With r2SCAN ΔSCF on r2SCAN+rVV10 geometries, we obtain for a surface Al atom (bonded to 4 O, and to N of the adsorbate; 1.7 Å below the adsorbate-free surface's top heavy atom) beside intact adsorbed Mo(NtBu)2(NMe2)2 on amorphous Al2O3 with 7.2 OH per nm² (coverage 0.45 per nm²) (remark: its lab check passed, but had no case like this; one small patch, and a learned potential made the glass; the surface is metastable, as it has a lower form; its calibration, in a metal, may not carry over; at best metastable, as a reacted form is lower; a bond of the surface opens) an E<sub>B</sub>(Al 2p3/2) (adsorbate-free surface E<sub>vac</sub> = 0, calibrated to one experimental line) of 79.57 eV.